Compound & Symmetry & System & Functional & Remark & Result \\
\hline
barium trimolybdate & No. 14 & - & r²SCAN & - & net spin moment 0.00 μB/atom \\
LaS3 & Cmcm & - & r²SCAN+D4 & - & cell volume per atom 22.1 A^3/atom \\
ZrAsS(0 1 1) slab & No. 71 & - & r²SCAN+rVV10 & on (011), next to S and Zr & dissociative adsorption barrier of gas-phase H₂ with the functional used in this calculation 1.33 eV; ΔE‡(H₂* dissociation, this run's XC functional) 1.47 eV; saddle-point energy for dissociating H₂ with the trial's exchange-correlation functional 1.33 eV; dissociative adsorption energy of H₂ (adjacent fragments) with the functional used in this run 1.15 eV \\
TaBe & No. 63 & - & r²SCAN & - & formation energy per atom -0.21 eV atom⁻¹ \\
Ba₁₆O₁₅S & No. 229 & - & GGA-PBEsol & - & net spin moment 0.00 μB/atom \\
Ni₂Rh₁₃ & No. 2 & - & r²SCAN & the magnetic order is undecided & net spin moment 0.27 μB/atom \\
CsSnSe₃ & No. 2 & - & DD-r²SCANH with spin-orbit coupling & - & DD-r2SCANH minimum direct gap minus fundamental gap 0.21 eV \\
TbPt₂Cu₃(112̄1) slab & No. 191 & - & r²SCAN & - & work function Φ 4.24 eV \\
Sr₁₆ScRh₇Ta₈O₄₈ & No. 87 & - & r²SCANh & - & calculated Eg (with SOC) 2.59 eV; density ρ 7.28 g cm⁻³; formation energy ΔEcp relative to the most competing phases 1 meV/atom \\
Ga8O5(BO4)(BO3)3 & Cm & (10-1) surface & r²SCAN & - & γ_surf 1.01 J/m² \\
BaV3O6 & Immm & - & r²SCAN & - & cell volume per atom 11.8 A^3/atom \\
Ag₂ZnSiO₄ & No. 7 & - & r²SCAN & - & formation energy per atom -1.60 eV atom⁻¹ \\